Calculated properties

[DFT (r2SCAN)] RbNaF2 (P4/nmm): basal-plane hole effective mass = 2.9 mₑ